Simulation summary

When ScRu2B3 in Cmcm is calculated with DFT (PBE), the volume is 11 Å³/atom. When trigonal SnKCsI6 in No. 143 is calculated with HSE06 hybrid DFT, the computed least direct gap is 1.26 eV. When orthorhombic SO2Cl4 in No. 43 is calculated with r²SCAN+D4, the computed least direct gap is 2.76 eV. As measured, Bi2Cs3Br9 (P-3m1) has a band gap of 2.5 eV. When trigonal Bi2Cs3Br9 in No. 164 is calculated with HSE06 hybrid DFT, the computed least direct gap is 3.15 eV. When Ca(BF4)F in I-4m2 is calculated with HSE06 hybrid DFT, the computed least direct gap is 9.10 eV and the density is 2.33 g/cm³. When monoclinic CaCdSe2O6 in No. 14 is calculated with r2SCAN meta-GGA, the density is 4.46 g/cm³ and the cohesive energy is 4.04 eV/atom. We ran r²SCAN+U on monoclinic NbMn2O3F3 in No. 4 and found that its volume is 13 Å³/atom. We ran r²SCAN+rVV10 on CsRaBi in P4/nmm and found that its net moment is 0.0 μB/atom. We ran HSE06 hybrid DFT on monoclinic OsSiSe in No. 14 and found that its computed least direct gap is 1.70 eV. We ran r2SCAN meta-GGA on Lu6Co6Ni16Al in R-3m and found that its energy of formation is -0.3 eV/atom. We ran r2SCAN meta-GGA on orthorhombic LuCeO3 in No. 62 and found that its density is 8.37 g/cm³, its energy above competing phases is 15 meV/atom and its cohesive energy is 7.11 eV/atom. When rhombohedral Sb2Te2S in No. 166 is calculated with r²SCAN+rVV10, the volume is 30 Å³/atom. We ran r2SCAN meta-GGA on hexagonal Al3NbTi5 in No. 194 and found that its largest atomic moment is 0.39 μB, its magnetisation is 0.09 T, its size of the spin polarisation at Fermi level is 31 % and its lead of parallel spins over the best other order is 11 meV per magnetic atom. We ran DFT (PBE) on orthorhombic AgCsBr2 in No. 63 and found that its density is 4.63 g/cm³, its energy above competing phases is 15 meV/atom and its cohesive energy is 2.59 eV/atom. We ran r²SCAN+rVV10 on hexagonal Cr2RbAsTe2 in No. 187 and found that its net moment is 0.0 μB/atom. When Ca2Ag(PO4)2 in P-1 is calculated with r2SCAN meta-GGA, the energy of formation is -2.5 eV/atom.